DFT results

With r2SCAN+rVV10, we obtain for orthorhombic CsNO₃ (Pnma) an energy relative to competing phases of -149 meV/atom.
Calculations on monoclinic RbSeS (C2/c) with r2SCAN+rVV10 yield a magnetization M of 0.00 μ_B/atom.